First-principles data

At the HSE level, GeSe2 (germanium(IV) selenide) (space group I-42d) (-1.5% biaxial strain in the (110) plane) shows a cell volume per atom of 28.2 Å³ per atom.

At the GGA-PBEsol level, Bi2RuNiO6 (space group P4/mmm) shows a DOS within ~0.2 eV of EF of 0.536 states/eV per atom, a spin polarization near the Fermi level of -20.64 % and a highest spin moment of any atom of 1.051 μ_B.

At the r2SCAN+D3(BJ) level, C6H4N2O4 (space group P21/c) shows an electron band mass of 2.83 m0.

At the HSE level, ordered Cs0.5Na0.5Mg0.5Cd0.5Bi (space group Pmm2) shows a crystal density of 5.370 g cm⁻³, a mean nearest-neighbor separation of 3.200 Å, a lattice constant a of 4.800 Å, a lattice parameter b of 4.819 Å, a c lattice constant of 9.500 Å and a mean bond length between the Cs site and its 9 nearest neighbours of 4.067 Å.

According to HSE, BaSr3Pt4Te4 (space group C2/m) (+0.5% uniaxial strain along [010]) has a computed band gap Eg of 0.00 eV.

At the v2-sregTM level, Ca3PdGa3Ge2 (space group P-62m) (+2% biaxial strain in the (0001) plane) shows a computed band gap Eg of 0.00 eV.

At the r²SCAN level, TiTeSe4O12 (space group P-1) (remark: doubtful) shows a directional harmonic mean hole mass ⟨1/mh*⟩⁻¹ of 1.488 m0.

At the MACE-MPA-0 (machine-learned potential) level, NiAg2CuIn2 (space group P3m1) shows a shear modulus (VRH average) of 16.27 GPa, a Young's modulus (Voigt–Reuss–Hill average) of 46.19 GPa, an elastic constant C11 of 138.3 GPa, an elastic constant C12 of 86.13 GPa, an elastic constant C13 of 64.46 GPa and an elastic constant C33 of 152.8 GPa.